Nb3Ru4Ga (R-3m), neutral Nb-on-Ga antisite, 32-atom cell; r2SCAN+SOC; density of states within about 0.4 eV of the Fermi level: 0.757 states/eV per atom
orthorhombic FeAl$_{6}$ (Cmcm); hybrid DFT (HSE06); density of states within about 0.4 eV of the Fermi level: 0.240 states/eV per atom
orthorhombic LaOs$_{2}$B$_{2}$ (Fddd), neutral lanthanum-on-osmium antisite (La$_\text{Os}$), 30 atoms/cell; hybrid DFT (HSE06); density of states within about 0.4 eV of the Fermi level: 0.212 states/eV per atom
Ta3GeN (Cmcm); DFT (PBEsol); density of states within about 0.4 eV of the Fermi level: 0.436 states/eV per atom
Ir3WO8 (Immm); DFT (PBEsol); density of states within about 0.4 eV of the Fermi level: 0.444 states/eV per atom
tetragonal Ta$_{3}$Mo$_{5}$ (I4mm); HISS; density of states within about 0.4 eV of the Fermi level: 0.427 states/eV per atom
rhombohedral TiTaCo$_{3}$Cu (R3m), neutral titanium-on-tantalum antisite (Ti$_\text{Ta}$), 24 atoms/cell; DFT (PBEsol); density of states within about 0.4 eV of the Fermi level: 1.353 states/eV per atom
Hf3Si2 (P4/mbm); DFT (r2SCAN); density of states within about 0.4 eV of the Fermi level: 0.618 states/eV per atom
monoclinic TaMo$_{3}$Si$_{2}$Ge$_{6}$ (Pm), tungsten atom occupying a molybdenum lattice site (W$_\text{Mo}$) (next to 5 Ge and 4 Si), 1 out of 6; hybrid DFT (HSE06); density of states within about 0.4 eV of the Fermi level: 0.162 states/eV per atom
α-Ti (P63/mmc), Ir substituting for Ti, 1 in 36; hybrid DFT (HSE06); density of states within about 0.4 eV of the Fermi level: 0.746 states/eV per atom
Hf3Ta4NbC8 (P2/m), B substituting for C (next to 3 Hf, 1 Nb and 2 Ta), 1 in 16; BEEF-vdW; density of states within about 0.4 eV of the Fermi level: 0.270 states/eV per atom
orthorhombic SnSeTe (Pnma), bismuth atom occupying a tin lattice site (Bi$_\text{Sn}$), 1 out of 8; PBEsol+D3(BJ); density of states within about 0.4 eV of the Fermi level: 0.303 states/eV per atom
rhombohedral Hf$_{3}$Zr$_{4}$TaN$_{8}$ (R$\bar{3}$m), lead atom occupying a zirconium lattice site (Pb$_\text{Zr}$) (site 1 of 2), 1 out of 8; hybrid DFT (HSE06); density of states within about 0.4 eV of the Fermi level: 0.278 states/eV per atom
hexagonal BaCuBi (P$\bar{6}$m2), neutral bismuth vacancy defect (v$_\text{Bi}$), 24 atoms/cell; DFT (PBEsol); density of states within about 0.4 eV of the Fermi level: 0.500 states/eV per atom
Hf3RhCu2Al3 (P31m), Ga substituting for Al, 1 in 9; v2-sregTM; density of states within about 0.4 eV of the Fermi level: 0.637 states/eV per atom
trigonal TiNbAlC (P$\bar{3}$m1), hafnium atom occupying a titanium lattice site (Hf$_\text{Ti}$), 25% Hf-doped; rev-vdW-DF2; density of states within about 0.4 eV of the Fermi level: 0.349 states/eV per atom
LaCuO3 (Imma), Zn substituting for Cu, 1 in 8; r2SCAN+rVV10; density of states within about 0.4 eV of the Fermi level: 0.232 states/eV per atom
orthorhombic Ta$_{6}$Mo$_{2}$W$_{3}$Co (Immm); DFT (PBEsol); density of states within about 0.4 eV of the Fermi level: 0.648 states/eV per atom; shear modulus (Hill average): 105.0 GPa; Young's modulus (Hill average): 276.6 GPa; highest zone-centre vibration of the computed cell: 234.8 cm⁻¹; energy of mixing from Ta6Mo5Co and Ta6W5Co in the Immm structure: 5.476 meV/atom; Poisson's ratio (Hill average): 0.317
Hf3ZrS7Te (Pm), neutral H interstitial, 24-atom cell; MGGAC; density of states within about 0.4 eV of the Fermi level: 0.230 states/eV per atom
rutile iridium dioxide, cobalt atom occupying an iridium lattice site (Co$_\text{Ir}$), 6.25% Co-doped; hybrid DFT (HSE06); density of states within about 0.4 eV of the Fermi level: 0.354 states/eV per atom
rhombohedral Ca$_{2}$BiSb (R3m), neutral interstitial bismuth (Bi$_\text{i}$), 32 atoms/cell; DFT (PBEsol); density of states within about 0.4 eV of the Fermi level: 0.323 states/eV per atom
TaW4N5 (P-6m2), neutral W vacancy (site 1 of 2), 40-atom cell; DFT (PBEsol); density of states within about 0.4 eV of the Fermi level: 0.360 states/eV per atom
tetragonal Hf$_{2}$FeIr (P4/mmm), neutral iron-on-iridium antisite (Fe$_\text{Ir}$), 32 atoms/cell; MS-PBEl; density of states within about 0.4 eV of the Fermi level: 0.544 states/eV per atom; spin polarisation near the Fermi level: 37.73 %; largest spin moment on one atom: 1.387 μB
trigonal Ni$_{2}$Au$_{3}$CuSn$_{6}$ (P$\bar{3}$m1), neutral tin vacancy defect (v$_\text{Sn}$) (site 1 of 3), 36 atoms/cell; hybrid DFT (HSE06); density of states within about 0.4 eV of the Fermi level: 0.330 states/eV per atom
tetragonal WPtNi$_{2}$ (I$\bar{4}$m2); DFT (r2SCAN); density of states within about 0.4 eV of the Fermi level: 0.631 states/eV per atom
Cr3Se8 (R-3); DFT (PBEsol); density of states within about 0.4 eV of the Fermi level: 0.254 states/eV per atom; spin polarisation near the Fermi level: -48.42 %; largest spin moment on one atom: 2.651 μB
tetragonal Nb$_{8}$Mn (I4/mmm), neutral niobium vacancy defect (v$_\text{Nb}$) (14-fold site), 27 atoms/cell; DFT (r2SCAN) (remark: doubtful); density of states within about 0.4 eV of the Fermi level: 1.108 states/eV per atom
orthorhombic Ni$_{5}$Hg (Cmmm); DFT (r2SCAN); density of states within about 0.4 eV of the Fermi level: 1.127 states/eV per atom; spin polarisation near the Fermi level: -68.94 %; largest spin moment on one atom: 0.696 μB
orthorhombic Cu$_{5}$Zn$_{6}$ (Immm), neutral zinc vacancy defect (v$_\text{Zn}$) (11-fold site), 33 atoms/cell; hybrid DFT (HSE06); density of states within about 0.4 eV of the Fermi level: 0.216 states/eV per atom
TmNi4Au (F-43m); hybrid DFT (HSE06) (remark: doubtful: the cells may be in different spin or electronic states, so their differences needn't come from the stated change); density of states within about 0.4 eV of the Fermi level: 0.770 states/eV per atom; spin polarisation near the Fermi level: -76.97 %; largest spin moment on one atom: 1.712 μB
h-gallium(II) telluride, nickel atom occupying a gallium lattice site (Ni$_\text{Ga}$), 1 out of 16; rVV10; density of states within about 0.4 eV of the Fermi level: 0.197 states/eV per atom
tetragonal CoNi$_{5}$S$_{8}$ (I$\bar{4}$m2), neutral sulfur vacancy defect (v$_\text{S}$) (next to 4 Ni), 28 atoms/cell; DFT (PBEsol); density of states within about 0.4 eV of the Fermi level: 0.539 states/eV per atom